Pt2Cu5Au (space group I4/mmm); r²SCAN; cell volume per atom 13.3 Å^3/atom
cubic GaAuYLa (space group F-43m); r²SCAN; D(EF) 0.50 per eV per atom
tetragonal PdIr4V5 (space group P4/mmm); r²SCAN; mean atoms-in-molecules (AIM) charge on V 1.14 e; mean atoms-in-molecules (AIM) charge on Ir -1.19 e; mean atoms-in-molecules (AIM) charge on Pd -0.93 e
La4IrTe3 (space group Cmmm); r2SCAN+rVV10; calculated energy band gap 0.00 eV
trigonal LaSrKCl6 (space group P-31c); HSE06; calculated energy band gap 6.56 eV
CrRhAl5 (space group P4/mmm); r²SCAN; incompressibility 110 GPa
orthorhombic Zr2Y (space group Cmcm); r²SCAN; real part of the dielectric constant at a wavelength of 633 nm -2.4; Im(ε) at 633 nm 28
tetragonal Zn2AgIr (space group P4/mmm); r²SCAN; minimum Ir–Zn interatomic distance 2.59 Å; minimum Ag–Zn interatomic distance 2.75 Å
rhombohedral SnPbNa2F6 (space group R3); r²SCAN; average volume of sodium atoms by Bader partitioning 8.2 Å^3; average volume of lead atoms by Bader partitioning 24.3 Å^3; average volume of tin atoms by Bader partitioning 23.4 Å^3; average volume of fluorine atoms by Bader partitioning 15.8 Å^3
tetragonal SnCaSr (space group P4/nmm); r²SCAN; formation energy per atom -0.75 eV per atom
LiBaGdO3 (space group Cmcm); r²SCAN; total magnetic moment per atom 0.00 Bohr magnetons per atom
cubic Al41V4 (space group F-43m); r²SCAN; interband contribution to ε2 at 3 eV 22; interband contribution to ε2 at 5 eV 5.7
tetragonal SnNiCu2 (space group P4/mmm); r²SCAN; interband contribution to ε2 at 3 eV 9.5; interband contribution to ε2 at 5 eV 8.2
triclinic BaS2O7 (space group P-1); HSE06; calculated energy band gap 7.02 eV
orthorhombic C5H3N3O5 (space group Pna21); r2SCAN+rVV10; formation energy per atom -0.23 eV per atom
SrZnNpO5 (space group C2/c); r2SCAN+U; total magnetic moment per atom 0.00 Bohr magnetons per atom
orthorhombic GaY3Si (space group Cmmm); r²SCAN; incompressibility 72 GPa
Tc3Pt (space group P63/mmc); r²SCAN; CIE 1976 lightness 84; a* 0.00; b* (CIELAB color) -4; chroma C* 4
rhombohedral Sn2K2O3; r2SCAN shifted to the HSE06 gap; ordinary-ray index of refraction at a wavelength of 589 nm 2.47; nc(589 nm) 2.14
Hf2TaN4 (space group Fd-3m); r²SCAN; occupation n_5d per Hf atom 2.1; occupied Hf 5d band center relative to the Fermi level -5.22 eV; occupation n_5d per Ta atom 2.8; occupied Ta 5d band center relative to the Fermi level -5.64 eV; occupation n_2p per N atom 4.2; occupied N 2p band center relative to the Fermi level -5.10 eV
monoclinic NdPr2Cs3Se6 (space group C2/m); r2SCAN+rVV10; n-type DOS effective mass 1.2 m0; NC (300 K) 3.4e+19 cm⁻³; energy difference between the first and second conduction bands 0.37 eV; valence-band hole effective mass 0.79 m0; valence-band density-of-states effective mass 1.6 m0; effective density of states for holes at T = 300 K 4.9e+19 cm⁻³
tetragonal CuTa2 (space group I4/mmm); r²SCAN; D(EF) 0.72 per eV per atom
cubic Bi4Pd3La3 (space group I-43d); r2SCAN+rVV10; formation energy per atom -0.97 eV per atom
hexagonal InIrGd (space group P-62m); r²SCAN; elastic stiffness C11 164 GPa; elastic stiffness C12 98.0 GPa; elastic stiffness C13 96.2 GPa; elastic stiffness C33 144 GPa; elastic stiffness C44 48.5 GPa